Within HSE06+D3(BJ), a Se vacancy with added N near the interface of amorphous HfO2 on monolayer WSe2 (1.6 Å from interface 1, on the WSe₂ monolayer side) (remark: one site in one model) is found to have a M_tot (spin) for charge state -1 of 0.00 Bohr magnetons, a length of the shortest bond formed by the N atom, with W, charge state -1 of 2.013 Å and an intrinsic atomic orbital charge, N atom, q = -1 of -0.77 e.

missing O atom with 2 H atoms added, near the boundary of amorphous SiO₂ on amorphous InGaZnO₄ (d_int = 3.3 Å (in a-InGaZnO₄, from interface #1)) was studied in HSE (remark: one site in one model; the passivant doesn't stay bonded at the defect), where its M_tot (spin) for charge state +4 equals 0.00 Bohr magnetons.

NH₂-for-Se substitution in a suspended 2H-MoSe₂ monolayer was studied in HSE (remark: such sites, shapes and spins missed their lab check), where its μ_spin, net, at charge +1 equals 0.0 Bohr magnetons, its μ_spin, net, at charge 0 equals 1 Bohr magnetons and its μ_spin, net, at charge -1 equals 0.0 Bohr magnetons.

an O-vacancy defect close to the Al₂O₃-on-In₀.₅Ga₀.₅As(001) interface (In₀.₅Ga₀.₅As termination: As) (5.2 Å into the amorphous Al2O3 from interface 1, the upper As-terminated (001) face of In0.5Ga0.5As against Al2O3, at a site bonded to 3 Al) was studied in HSE (remark: one site in one model), where its M_tot (spin) for charge state 0 equals 0.00 Bohr magnetons and its shortest distance between Al atoms on opposite sides of the vacancy, charge state 0 equals 2.77 Å.

a Si dangling bond (backed by three O) near the interface of SiO2 on the polar faces of 4H-SiC (4.6 Å into the amorphous SiO2 from interface 1, the Si face, (0001), of 4H-SiC against SiO2) was studied in HSE (remark: one site in one model), where its M_tot (spin) for charge state +1 equals 0.00 Bohr magnetons, its length of the shortest bond formed by the Si atom, with O, charge state +1 equals 1.558 Å and its intrinsic atomic orbital charge, Si atom, q = +1 equals 1.84 e.

hydrogen interstitial near the heterointerface of an amorphous HfO₂ film on amorphous InGaZnO₄ (d = 5.4 Å from interface 2 into a-InGaZnO₄, bonding: 1 O (q = +1), 1 O (q = -1)) was studied in HSE (remark: one site in one model; the H stays a proton, with its electrons on the stack's own atoms), where its M_tot (spin) for charge state 0 equals 1 Bohr magnetons, its length of the shortest bond formed by the H atom, with O, charge state 0 equals 0.978 Å, its intrinsic atomic orbital charge, H atom, q = 0 equals 0.33 e and its Hirshfeld spin moment of the In atom carrying the most spin, charge state 0 equals 0.37 Bohr magnetons.

an N vacancy near the interface of Si3N4 on the polar faces of GaN (6.0 Å into the GaN from interface 2, the N face, (000-1), of GaN against Si3N4, at a site bonded to 4 Ga) was studied in HSE (remark: one site in one model), where its M_tot (spin) for charge state 0 equals 1 Bohr magnetons, its shortest distance between Ga atoms on opposite sides of the vacancy, charge state 0 equals 2.84 Å and its Hirshfeld spin moment of the Ga atom carrying the most spin, charge state 0 equals 0.16 Bohr magnetons.

missing O atom with 2 H atoms added, near the boundary of amorphous HfO₂ on amorphous InGaZn₄O₇ (d_int = 6.7 Å (in a-InGaZn₄O₇, from interface #1)) was studied in HSE (remark: one site in one model; the passivant doesn't stay bonded at the defect), where its M_tot (spin) for charge state +4 equals 0.00 Bohr magnetons.

a vacant Ga site with added H near the interface between amorphous Al₂O₃ and the amorphous InGaZnO₄ beneath it (d_int = 2.2 Å (in a-InGaZnO₄, from interface #1)) was studied in HSE (remark: one site in one model; the passivant doesn't stay bonded at the defect), where its M_tot (spin) for charge state +4 equals 0.00 Bohr magnetons, its length of the shortest bond formed by the H atom, with O, charge state +4 equals 0.979 Å and its intrinsic atomic orbital charge, H atom, q = +4 equals 0.39 e.

vanadium occupying one W lattice site in 2H-WSe₂ (free-standing monolayer, εxx = εyy = +4%) was studied in HSE (remark: such sites, shapes and spins missed their lab check), where its μ_spin, net, at charge +1 equals 2 Bohr magnetons, its distance from V to the nearest Se atom, charge state q = +1 equals 2.55 Å, its Bader charge of the V atom in charge state +1 equals 1.32 e, its μ_spin, net, at charge 0 equals 1 Bohr magnetons, its distance from V to the nearest Se atom, charge state q = 0 equals 2.55 Å and its Bader charge of the V atom in charge state 0 equals 1.33 e.

Within RPBE-D3(0) on r2SCAN+rVV10 geometries, one He atom on free-standing monolayer h-BN with a single B vacancy (in its physisorption well) is found to have a total spin magnetic moment of 1 Bohr magnetons, a size of the largest atomic moment that opposes the main one (in its PAW sphere) of 0.42 μB and a size of the largest atomic moment (in its PAW sphere) of 0.53 μB.

a complex of two neighboring O_S defects, one in each S plane, in free-standing single-layer 2H-MoS₂ was studied in HSE (remark: such sites, shapes and spins missed their lab check), where its μ_spin, net, at charge 0 equals 0.0 Bohr magnetons.

Within HSE, an O vacancy with Mg in place of Hf beside it near the interface of amorphous HfO2 on amorphous In2O3 (d_int = 0.0 Å (in a-HfO₂, from interface #1)) (remark: one site in one model) is found to have a M_tot (spin) for charge state 0 of 0.00 Bohr magnetons.

Within HSE, defect complex of an oxygen vacancy and an added nitrogen atom near the a-HfO₂/a-In₃GaZn₂O₈ heterointerface (d_int = 0.1 Å (in a-HfO₂, from interface #1)) (remark: one site in one model) is found to have a M_tot (spin) for charge state +1 of 0.00 Bohr magnetons, a length of the shortest bond formed by the N atom, with O, charge state +1 of 1.524 Å and an intrinsic atomic orbital charge, N atom, q = +1 of -0.72 e.

interstitial O near the interface of amorphous HfO2 on amorphous SiO2 (1.8 Å into the amorphous HfO2 from interface 2, bonded to 4 Hf at charge +2, bonded to 2 Hf + 1 Si at charge -2) was studied in HSE (remark: one site in one model; the defect moves or rebonds away from this site), where its M_tot (spin) for charge state 0 equals 0.00 Bohr magnetons, its length of the shortest bond formed by the O atom, with Hf, charge state 0 equals 2.092 Å and its intrinsic atomic orbital charge, O atom, q = 0 equals -0.82 e.

Within r²SCAN, one In interstitial in hydrogenated amorphous silicon carbide, a-SiC:H, at 42% H (charge +1 e, most stable site in each amorphous cell, cell-averaged) (remark: the glass is a bond-switching model) is found to have a total magnetic moment of 0 Bohr magnetons.

Within r²SCAN, In dissolved interstitially in a-Si:H with 10% H (q = +1, mean over supercells) (remark: a learned potential made the glass; a saddle is unconfirmed) is found to have a M_tot (migration transition state) of 0 Bohr magnetons, a d_min(In–X), X = any atom, migration saddle point of 2.60 Å and an elastic strain energy of the glass network at the migration transition state of 2.21 eV.

vacant N site near the junction of Si₂N₂O with the (001) surface of Si (Si side of interface 2, 0.4 Å in, site bound to 3 Si) was studied in HSE (remark: one site in one model), where its M_tot (spin) for charge state -1 equals 0.00 Bohr magnetons and its shortest distance between Si atoms on opposite sides of the vacancy, charge state -1 equals 2.45 Å.

Within HSE, a regular Si-Si bond near the interface of nitrided SiO2 on Si(001) (1.1 Å into the Si from interface 2, at a site bonded to 1 O + 3 Si) (remark: one site in one model) is found to have a M_tot (spin) for charge state 0 of 0.00 Bohr magnetons and a shortest distance between Si atoms on opposite sides of the vacancy, charge state 0 of 2.34 Å.

Within HSE, missing O atom with 2 F atoms added, near the boundary of amorphous Al₂O₃ on amorphous InGaZn₄O₇ (d_int = 0.2 Å (in a-Al₂O₃, from interface #1)) (remark: one site in one model) is found to have a M_tot (spin) for charge state 0 of 0.00 Bohr magnetons.

Within HSE, freestanding 1T-PtS₂ monolayer with one Sb adatom (remark: such sites, shapes and spins missed their lab check) is found to have a μ_spin, net, at charge +2 of 1 Bohr magnetons, a distance from Sb to the nearest S atom, charge state q = +2 of 2.53 Å, a Δz of Sb above the outermost atomic plane (q = +2) of 1.93 Å, a Bader charge of the Sb atom in charge state +2 of 1.08 e, a μ_spin, net, at charge +1 of 2 Bohr magnetons and a distance from Sb to the nearest S atom, charge state q = +1 of 2.47 Å.

vacant O site near the boundary between Al₂O₃ and GaN(0001) (Al₂O₃/GaN interface #1 (Ga-polar, (0001)), 4.8 Å on the amorphous Al₂O₃ side, bonded to 3 Al) was studied in HSE (remark: one site in one model), where its M_tot (spin) for charge state 0 equals 0.00 Bohr magnetons and its shortest distance between Al atoms on opposite sides of the vacancy, charge state 0 equals 2.65 Å.

Within HSE, H-for-S substitution in a freestanding 2H-phase WS₂ monolayer (remark: such sites, shapes and spins missed their lab check) is found to have a μ_spin, net, at charge +1 of 0.0 Bohr magnetons, a distance from H to the nearest W atom, charge state q = +1 of 2.04 Å, a Bader charge of the H atom in charge state +1 of -0.43 e, a μ_spin, net, at charge 0 of 1 Bohr magnetons, a distance from H to the nearest W atom, charge state q = 0 of 1.91 Å and a Bader charge of the H atom in charge state 0 of -0.41 e.

Within HSE, a near-interface H_i at the Al₀.₂₅Ga₀.₇₅N(0001)/Al₂O₃ interface (1.2 Å into amorphous Al₂O₃ from interface 1, Ga face (0001) of Al₀.₂₅Ga₀.₇₅N against Al₂O₃, bonded to 1 O at charge +1 and to 1 Al at charge -1) (remark: one site in one model; its depth differs with its charge) is found to have a M_tot (spin) for charge state -1 of 0.00 Bohr magnetons, a length of the shortest bond formed by the H atom, with Al, charge state -1 of 1.612 Å and an intrinsic atomic orbital charge, H atom, q = -1 of -0.27 e.